Calculated properties

Crystal; Case; Functional; Remark; Log10 of the uptake rate on Cu(111) over that on fluorinated Al2O3 (150 °C); Log10 of the uptake rate on Cu(111) over that on fluorinated Al2O3 (250 °C); Log10 of the uptake rate on Cu(111) over that on fluorinated Al2O3 (350 °C)
bare Cu(111) compared with amorphous Al2O3 with 7.2 F per nm²; initial uptake of tetrakis(ethylmethylamido)hafnium with no inhibitor, precursor gas at 10 Pa; transition-state theory on rev-vdW-DF2//r2SCAN+rVV10 (no better than guessing on published processes); "this method missed its lab check on sticking probabilities; first steps on ideal surfaces, not a film's selectivity; one patch of a glass that a learned potential made; the slab has a lower form; this approach missed its lab check on selectivity; uptake on Cu(111) may be too high; uptake on fluorinated Al2O3 may be too high"; 0.0; -0.4; -1.4